First-principles data

According to WC, Mn3CoB4 (Pm) has a mean atomic volume of 8.1 A^3/atom.

According to GGA-PBE, CaZnPI (R3m) has a mean atomic volume of 29.1 A^3/atom.

According to GGA-PBEsol, Fe3NiB4 (Pmn2_1) has a mean atomic volume of 7.7 A^3/atom.

At the MACE-MPA-0 (machine-learned potential) level, HfTiCr2N4 (P2/m) shows a mean atomic volume of 9.6 A^3/atom.